Calculations on the point defect N_S (site 5 of 6) in W₂MoS₆ (P1, triclinic) (site fraction 1/24) with rVV10 yield a substitutional energy of 1.74 eV. With rVV10, we obtain for Te substituting for Se in Pb2Cd2S3Se (R-3m) (1 in 4) (remark: doubtful: it includes the strain energy of another functional's geometry) a substitutional energy of 0.72 eV. With r2SCAN, we obtain for the point defect Cd_Ga (site 3 of 4) in ordered Ga₀.₈Al₀.₂P₀.₄Sb₀.₆ (R3m, rhombohedral) (site fraction 1/16) a substitutional energy of 0.27 eV. Calculations on Sn substituting for Sc in NiAs-type ScTe (P63/mmc) (1 in 24) with PBEsol yield a substitutional energy of 2.80 eV. With PBEsol, we obtain for Fe substituting for Co (11-fold site) in CaCo6As4 (P-6m2) (1 in 18) (remark: doubtful: the cells may be in different spin or electronic states, so their differences needn't come from the stated change) a substitutional energy of 0.11 eV. Calculations on the point defect Y_Sc (site 1 of 3) in Sc₅SiS₅ (C2/m, monoclinic) (site fraction 1/20) with optB88-vdW (remark: doubtful: it includes the strain energy of another functional's geometry) yield a substitutional energy of -0.03 eV. With r2SCAN, we obtain for the point defect Ge_Ga in BaMnGa₃ (P4/mmm, tetragonal) (site fraction 1/18) (remark: doubtful) a substitutional energy of -0.12 eV. With MACE-MPA-0 (machine-learned potential), we obtain for the point defect Si_Al in YGaAl₂ (P4/mmm, tetragonal) (site fraction 1/16) a substitutional energy of 0.20 eV. With r2SCAN, we obtain for the point defect As_Te (site 5 of 6) in MgZn₅Te₆ (P3m1, trigonal) (site fraction 1/18) a substitutional energy of 1.43 eV. With r²SCAN+SOC, we obtain for Ta substituting for Ti (site 1 of 3) in Ti5Ge (C2/m) (1 in 30) (remark: doubtful: it includes the strain energy of another functional's geometry) a substitutional energy of 0.53 eV. With r2SCAN, we obtain for the point defect Al_Ga in Sc₃GaO (P6₃/mmc, hexagonal) (site fraction 1/6) a substitutional energy of 0.35 eV. Calculations on the point defect Lu_La in La₂Sn₂O₇ pyrochlore (site fraction 1/8) with r²SCAN+SOC yield a substitutional energy of 0.20 eV. With r²SCAN+SOC, we obtain for the point defect Si_C in a sheet of Nb₂CSe₂ (site fraction 1/9) (remark: doubtful: it includes the strain energy of another functional's geometry) a substitutional energy of 1.76 eV. Calculations on As substituting for Pd in TaPd2 (Immm) (1 in 18) with r2SCAN yield a substitutional energy of 0.62 eV. Calculations on the point defect Bi_Te in Rb₂Cu₂HfTe₄ (C222, orthorhombic) (site fraction 1/16) with r2SCAN yield a substitutional energy of 2.03 eV. Calculations on Sb substituting for S in zinc-blende BeS (F-43m) (1 in 27) with r²SCAN+rVV10 yield a substitutional energy of 5.23 eV. With r²SCAN+SOC, we obtain for the point defect Ir_Ru in W₂RuNi (P4/mmm, tetragonal) (site fraction 1/8) a substitutional energy of -0.61 eV. With HSE06, we obtain for the point defect Mg_Cu in stannite Cu₂HgSnS₄ (site fraction 1/8) (remark: doubtful: it includes the strain energy of another functional's geometry) a substitutional energy of -1.01 eV. Calculations on the point defect Bi_Zr in Ba₃Zr₂PbO₉ (P3̄m1, trigonal) (site fraction 1/6) with HSE06 (remark: doubtful: it includes the strain energy of another functional's geometry) yield a substitutional energy of 9.12 eV. With PBEsol, we obtain for the point defect Sb_Ge in LaZn₂GaGe (Cmme, orthorhombic) (site fraction 1/6) a substitutional energy of 0.54 eV. Calculations on the point defect N_O (next to 6 Ba) in Ba₃NiO₅ (I4/mcm, tetragonal) (site fraction 1/20) with r2SCAN yield a substitutional energy of 4.57 eV. Calculations on K substituting for Ca in titanite-type CaGe2O5 (C2/c) (1 in 4) with r2SCAN yield a substitutional energy of 5.54 eV. Calculations on Zn substituting for Ga in Zr2PdNiCu2Ga2 (P-4m2) (1 in 8) with BEEF-vdW (remark: doubtful: it includes the strain energy of another functional's geometry) yield a substitutional energy of 0.50 eV. Calculations on the point defect W_Mo (8-fold site) in TaMo₄ (I4/mmm, tetragonal) (site fraction 1/20) with PBEsol yield a substitutional energy of -0.03 eV. With MACE-MPA-0 (machine-learned potential), we obtain for Mn substituting for Ni (next to 4 Al and 8 Ni) in Ni5Al3 (Cmmm) (1 in 20) a substitutional energy of 0.42 eV. Calculations on the point defect Cl_Se in TaMo₃S₇Se (P3m1, trigonal) (site fraction 1/4) with HSE06+D3(BJ) (remark: doubtful: the cell isn't fully relaxed) yield a substitutional energy of 0.71 eV. With PBEsol, we obtain for the point defect Sb_Cu in T′-La₂CuO₄ (I4/mmm, tetragonal) (site fraction 1/5) a substitutional energy of -0.72 eV. With r2SCAN, we obtain for the point defect Hg_In (site 1 of 3) in Sr₂In₃ (C2/m, monoclinic) (site fraction 1/18) a substitutional energy of 0.26 eV. Calculations on the point defect Hf_Zr in ZrPt₅Sb (P4/mmm, tetragonal) (site fraction 1/4) with mBEEF (remark: doubtful: it includes the strain energy of another functional's geometry) yield a substitutional energy of -0.13 eV. With r2SCAN, we obtain for the point defect P_Si (next to 2 Ge and 2 Si) in GeSi₂ (P2/m, monoclinic) (site fraction 1/16) a substitutional energy of 0.40 eV. Calculations on the point defect Zr_La in LaRuFeSi₂ (I4̄m2, tetragonal) (site fraction 1/5) with vdW-DF3-opt2 (remark: doubtful: it includes the strain energy of another functional's geometry) yield a substitutional energy of 0.72 eV. Calculations on the point defect Sn_Ir in Ca₄IrO₆ (R3̄c, rhombohedral) (site fraction 1/4) with LDA (remark: doubtful: it includes the strain energy of another functional's geometry) yield a substitutional energy of -1.71 eV.